Compound & Space group & Theory & ΔH$_{f}$ [eV atom⁻¹] \\
\hline
Cu$_{2}$Ga$_{2}$Se$_{3}$S & No. 5 & HSE06 hybrid DFT & -0.7 \\
Ti$_{3}$Si & No. 194 & r2SCAN meta-GGA & -0.5 \\
NaPd$_{2}$Si$_{2}$ & No. 139 & r2SCAN meta-GGA & -0.5 \\
CaAl$_{2}$ThO$_{6}$ & No. 31 & r2SCAN meta-GGA & -3.6 \\
Hg$_{4}$B$_{6}$O$_{13}$ & No. 217 & r2SCAN meta-GGA & -1.8 \\
KMgAs & No. 129 & HSE06 hybrid DFT & -0.8 \\
LiCd2Ge & Fm-3m & r2SCAN meta-GGA & 0.0 \\
Cs2Pd3S4 & Fmmm & r²SCAN+rVV10 & -0.9 \\